Calculated properties

Calculations on a C atom (in C2H7HfO2; bonded to 3 H and O; one of 2 alike) of the adsorbed product of the step O-Hf(OMe)3* → O-HfH(OMe)2* + H2C=O (earlier: Hf(OMe)4 monomer binds at O-H and loses OMe as MeOH) on silanol-terminated SiO$_2$ (α-cristobalite, (101) face) with 4.9 single ≡Si–OH sites per nm² (coverage 0.61 per nm²) with r2SCAN+rVV10 (remark: the product may have lower forms) yield a C–H bond length of 1.09 Å, a C–O bond length of 1.43 Å and a height h above the top non-H atom of the adsorbate-free slab of 2.2 Å.